DFT results

Cs2Te (space group No. 225) was studied in r2SCAN+rVV10, where its cell volume per atom equals 58.0 Å³/atom.
Within HSE06, In2O3 (space group No. 164) is found to have a ΔE_f of -1.45 eV/atom. When In2O3 (Ia-3) is measured, the formation enthalpy is -930.9 kJ/mol (298 K).
F2OSn2 (space group No. 12) was studied in r2SCAN+rVV10, where its density ρ equals 5.37 g/cc, its decomposition energy (negative if stable) equals 12 meV/atom and its cohesion energy equals 4.35 eV/atom. When it is measured, the density is 5.11 g/cm³ (single crystal, measured density).
MgO4Sb2 (space group No. 14) was studied in r²SCAN, where its density ρ equals 4.75 g/cc, its decomposition energy (negative if stable) equals 114 meV/atom and its cohesion energy equals 4.39 eV/atom. In experiments on MgO4Sb2 (P42/mbc), the density is 5.09 g/cm³.
Within r2SCAN+rVV10 with independent particles and HSE06's gap, at long wavelengths, H4O4PbSn (space group No. 5) (gap: HSE06, wavelength: 589, thickness: 500) is found to have an independent-particle refractive index in the long-wavelength limit of 1.96 and a long-wavelength birefringence in the independent-particle approximation of 0.068.
AlB2Mo2Re (space group No. 119) was studied in r²SCAN, where its cell volume per atom equals 11.6 Å³/atom.
Au3Cd4Cs (space group No. 123) was studied in r2SCAN+rVV10, where its magnetic moment per atom equals 0.00 Bohr magnetons per atom.
Within HSE06, InO6SbSn (space group No. 149) is found to have a calculated energy gap of 2.41 eV.
Within r2SCAN+rVV10, LiMgSn (space group No. 194) is found to have a density ρ of 4.02 g/cc, a decomposition energy (negative if stable) of 183 meV/atom, a cohesion energy of 2.46 eV/atom and a density of states at the Fermi energy of 0.30 per eV per atom.
beta-AsLiSe2 was studied in r2SCAN+rVV10, where its calculated Kane energy parameter of the lowest vertical band-to-band transition equals 1.15 eV and its calculated absorption onset offset E_onset − E_g equals 0.15 eV.
Within r2SCAN+rVV10, Pt2Te3 (space group R-3m) is found to have a magnetic moment per atom of 0.00 Bohr magnetons per atom.
Be3CuLiMg (space group No. 160) was studied in phonons alone in r2SCAN, at 300 K, where its r2SCAN electron mean free path at 300 K equals 17.2 nm.
rocksalt NSc was studied in r²SCAN, where its r2SCAN harmonic C_V per unit volume at T = 298 K equals 2.73 MJ/(m³·K).
Within r2SCAN+rVV10, Mo2O6·H2O (space group No. 146) is found to have a minimum optical vibrational frequency of 33 cm⁻¹ and a highest Γ-point phonon frequency including LO–TO splitting of 3501 cm⁻¹.
Within r²SCAN, cubic Laves phase NaPt2 is found to have a resistivity ρ at 300 K of 11.1 μΩ cm.
GaInMgS4 (space group No. 82) was studied in HSE06, where its calculated energy gap equals 3.35 eV.